DFT results

In the lab, unstrained ZnIn2Se4 (defect chalcopyrite, I-4) shows a band gap of 1.82 eV (298 K).
Task: estimate the GW (G0W0@r²SCAN) result for tetragonal ZnIn₂Se₄ (space group P4̄2m, No. 111) ((001) biaxial strain, ε∥ = +2%, ε⊥ = 0).
Answer: calculated band gap 1.90 eV

Task: estimate the HSE06+D3(BJ) result for monoclinic TiTe₂Se (space group P2₁/m, No. 11).
Answer: calculated band gap 0.00 eV

Q: What does LDA give for hexagonal CrAs₂ (space group P6̄m2, No. 187) (remark: without LO-TO splitting)?
A: The highest zone-center phonon is 357 cm⁻¹.

Task: estimate the G0W0+BSE result for double perovskite Ba2ScTaO6 (space group Fm-3m).
Answer: binding energy of the lowest direct exciton 0.480 eV and refractive index at 589 nm with excitons 2.191

Task: estimate the r2SCAN result for tetragonal NaAgTe (space group P4/nmm, No. 129).
Answer: hole mass (harmonic mean over directions) 0.288 m_e

Q: What does rVV10 give for trigonal MoReS₃Se (space group P3m1, No. 156)?
A: The density of states within about 0.2 eV of the Fermi level is 0.487 states/eV per atom, the shear modulus (Hill average) is 30.43 GPa, the Young's modulus (Hill average) is 76.38 GPa, the elastic constant C11 is 155.5 GPa, the elastic constant C12 is 27.56 GPa and the elastic constant C13 is 24.70 GPa.

Task: estimate the rev-vdW-DF2 result for cubic WNb (space group Fd3̄m, No. 227) (cell parameters taken from TaNb).
Answer: calculated band gap 0.00 eV

Task: estimate the OFR2 result for cubic Sc₃Sb (space group Pm3̄n, No. 223).
Answer: volume 22.4 Å³ per atom